Simulation summary

Formula & Case & Functional & ΔE_ZPE of the intrinsic activation barrier (adsorbed state → TS) [eV] & ZPE correction to the transition state energy, referenced to the separated reactants [eV] & ZPE shift of the initial-state adsorption energy (before reaction) [eV] & Zero-point energy correction to the reaction energy from the separated reactants to the separated products [eV] \\
\hline
hydroxylated α-cristobalite SiO2(101) with 4.9 single silanols per nm² & reaction O-WF5* + Si2H6 → O-WHF4* + SiH2(SiH3)F (ligand swap with a co-reactant; following O-H* + WF6 → O-WF5* + HF; the grafted W is bonded to one O of the surface), slab model with a 1.63 nm² lateral cell & r2SCAN+rVV10 & 0.04 & 0.07 & 0.04 & 0.05 \\